Simulation summary

Task: estimate the DD-RSH-CAM result for Ni replacing Al in ordered Ga0.25Al0.75P (P-43m, no. 215) (an ordered alloy).
Answer: distance from the Ni atom to its nearest neighbour, P (charge 0) 2.37 Å, displacement of the Ni atom from the lattice site (charge 0) 0.05 Å, distance from the Ni atom to its nearest neighbour, P (charge -1) 2.39 Å and displacement of the Ni atom from the lattice site (charge -1) 0.09 Å